transition-state theory on ωB97M-V//r²SCAN+rVV10 gives the reaction Cl* + H* → HCl(g) (recombinative desorption) with one atom from each of two neighbouring top atoms that aren't dimerised (SiH-Cl and SiH-H) on otherwise H-covered Si(001)-2×1 (2.36 nm² cell) (remark: r2SCAN+rVV10 missed its lab check on barriers; a lower path may exist) a log10 k (k in s⁻¹) at 400 °C of -4.3, a log10 k (k in s⁻¹) at 600 °C of -0.4, a log10 k (k in s⁻¹) at 800 °C of 2.1 and a log10 k (k in s⁻¹) at 1000 °C of 3.9.

transition-state theory on rev-vdW-DF2//r²SCAN+rVV10 predicts that the reaction SiH3Cl(g) → SiH2Cl* + H* (dissociative adsorption; SiH2Cl goes to the Ge atom and H to the Si atom) at the two atoms of one dimer (bare Si and bare Ge) on clean silicon (001) surface with a 2×1 reconstruction (surface cell area 2.36 nm²) (remark: r2SCAN+rVV10 missed its lab check on barriers) has a log10[k(800 °C)/s⁻¹], starting from the adsorbed state of 10.7 and a log10[k(1000 °C)/s⁻¹], starting from the adsorbed state of 10.9.

transition-state theory on HSE06-D3(BJ)//r²SCAN+rVV10 gives the reaction O-H* + O-ZnMe* → (O)2Zn* + CH4 (later ligand exchange; following O-H* + ZnMe2 → O-ZnMe* + CH4; the grafted Zn is bonded to one O of the surface) on amorphous SiO₂ with 4.1 OH/nm² (surface cell area 1.45 nm²) (remark: r2SCAN+rVV10 missed its lab check on barriers; may be largely strain; one patch of a glass that a learned potential made) a log10 k (k in s⁻¹) at 100 °C of -3.6, a log10 k (k in s⁻¹) at 200 °C of -0.3, a log10 k (k in s⁻¹) at 300 °C of 1.8 and a log10 k (k in s⁻¹) at 400 °C of 3.3.

transition-state theory on rev-vdW-DF2//r²SCAN+rVV10 gives the etch step (*N)2GeF2 + HF(g) + H2O(g) → (*N)GeF3···*NH + H2O(g) (HF adding across the Ge-N back bond, with H2O as the proton's relay; once the site has reacted with 1 HF; Ge in place of the reacting Si atom; the site also has a dative bond to *NH2) on β-Si₃N₄(0001) with surface group densities of 6.0 nm⁻² for NH₂ and 6.0 nm⁻² for NH (1.50 nm² supercell) (remark: r2SCAN+rVV10 missed its lab check on barriers; a lower adsorbed state, with the proton already passed, may exist) a log base 10 of the per-second reaction rate constant of the adsorbed species at 25 °C of 1.5, a log base 10 of the per-second reaction rate constant of the adsorbed species at 250 °C of 5.6 and a log base 10 of the per-second reaction rate constant of the adsorbed species at 600 °C of 7.7.